- 4H-SiC, vacancy-S pair (Vac<sub>Si</sub>–S<sub>C</sub>), 4H, charge state +1, S = 3/2, hexagonal Si and quasi-cubic C sites, approximately Cs symmetry: PBEsol on HSE06 geometries (remark: such values missed their lab check; a state with opposed spins is lower; the ground state is unsure; not corrected for spin contamination; values under 150 MHz may be the supercell's) ZFS parameter D (spin-spin only) 931 MHz, spin-spin ZFS parameter abs(E<sub>SS</sub>) 11 MHz